yttrium-doped HfO₂ in the polar Pca2_1 phase, Y on 12.5% of cation sites with compensating V_O on 3.12% of O sites, (111) film, 0% biaxial strain, one Hf₂₈Y₄O₆₂ SQS, lowest-barrier unconstrained switching path found, 32 f.u. | HSE06 on r2SCAN+rVV10 geometries | calculated band gap (at the transition state) 5.66 eV
clean TiN(100) surface, surface Ti atom (bonded to 5 N, and to S of the adsorbate; level with the adsorbate-free surface's top heavy atom) beside reacted SOCl2 (split into OS (on Ti) and 2 × Cl (on Ti)), coverage 0.86 × 10¹⁴ cm⁻² | PBEsol ΔSCF on r2SCAN+rVV10 geometries (remark: its lab check passed, but had no case like this; its calibration, in a metal, may not carry over; other products may be lower) | core-level Ti 2p3/2 binding energy (from the Fermi level, calibrated to one measured line) 454.94 eV
InP (indium(III) phosphide), nitrogen-vacancy pair (N(P)–Va(In)), charge -2, spin 1/2, about Cs symmetry, nucleus: P with 4 In at 2.56 to 2.58 Å, 4.04 Å from the atom with the most spin | DFT-HSE06 (remark: the isotropic part lacks core polarization) | principal ³¹P hyperfine value (smallest in size) 18.2 MHz | principal ³¹P hyperfine value (middle in size) 18.9 MHz | principal ³¹P hyperfine value (largest in size) 62.1 MHz
wet-etch step in which aqueous F⁻ breaks the Si-Cl bond of SiH(SiH₃)₂-Cl (a model cluster for silicon previously etched with a halogen), 3 additional explicit water molecules, 1 M etchant, associative mechanism | ωB97M-V/C-PCM//B3LYP-D4 (remark: this method missed its lab check; no saddle was found, so a constrained structure stands in for it) | Gibbs energy of the second transition state relative to the separated reactants (Si-Cl breaks, 25 °C) -40.9 kJ/mol
homogeneous gas reaction in which MoOF₄ and SiH₂I₂ swap ligands to yield MoOF₃I and SiH₂FI | CCSD(T)//ωB97X-D3(BJ) (remark: not checked against measurements) | reaction enthalpy at 298 K -39.0 kJ/mol
gas-phase protolysis Mo((CH3)3CN)2(N(CH3)2)2 + H2O2 → Mo((CH3)3CN)2(N(CH3)2)(OOH) + HN(CH3)2 | ωB97X-D3(BJ) | activation entropy at 298 K and 1 bar (from separated reactants, singlet path) -213.1 J/(mol K) | zero-point contribution to the activation enthalpy (from separated reactants, singlet path) 3.6 kJ/mol
the gas-phase oxidative addition Ir(Me-amd)(CO)2 + CH4 → IrH(Me-amd)(CH3)(CO)2, Me-amd: N,N'-dimethylacetamidinate | transition-state theory with Eckart tunneling on ωB97M-V//ωB97X-D3(BJ) (remark: this method missed its lab check on rates; may be far slower at low pressure) | log10 of the reaction probability per collision (100 °C, high-pressure limit) -24.4 | log10 of the reaction probability per collision (200 °C, high-pressure limit) -20.0 | log10 of the reaction probability per collision (300 °C, high-pressure limit) -17.1 | log10 of the reaction probability per collision (400 °C, high-pressure limit) -15.1
Si₃N₄ on polar GaN surfaces, Ga atom (bonded to 3 N at 1.95 to 1.99 Å and 1 Ga at 2.84 Å; 1.9 Å from the defect's centre; 6.0 Å into the GaN from the interface at the Ga face (0001) of GaN) at an N vacancy (charge 0; spin moment 1 μB; 6.0 Å into the GaN from the interface at the N face (000-1) of GaN) in a stack | r2SCAN ΔSCF on HSE06 geometries (remark: atoms' shifts narrowly missed their lab check; one small model of the interface; the mean of any spin-split line) | core-level Ga 2p binding-energy shift (relative to the same atom without the defect) -0.29 eV
Ir atom inserted into amorphous HfAl₂O₅, total cell charge -1, mean over cells of the lowest-energy site | DFT-r2SCAN (remark: a learned potential made the glass) | Bader charge of Ir -0.62 e | net spin moment 0.0 μB
interstitial Ga near the a-HfO₂/a-InGaZn₄O₇ interface, 1.0 Å into the amorphous InGaZn4O7 from interface 2, bonded to 5 O at charge +3, Fermi level at the VBM of amorphous InGaZn4O7, against α-Ga | DFT-r2SCAN (remark: one site in one model; includes a wider rearrangement of the stack; the defect moves or rebonds away from this site; not converged with the cell's size; not checked against measurements) | formation energy (charge +3) -7.22 eV
N/RuAl(110) (single adatom, bare surface) | rev-vdW-DF2 | distance to the nearest Ru atom (at the easiest hop's saddle) 1.79 Å | height above the clean surface's outermost atom (at the easiest hop's saddle) 1.22 Å | Bader charge (at the easiest hop's saddle) -1.22 e | magnitude of its Hirshfeld spin moment (at the easiest hop's saddle) 0.00 μB
gas-phase reaction ZrEt(OMe)3 → Zr(OMe)3 + Et | a collision-limit estimate on ωB97M-V//PBE0-D3(BJ) (remark: not checked against measurements) | log10 of an upper bound on the high-pressure rate constant in s⁻¹ (400 °C) -1.7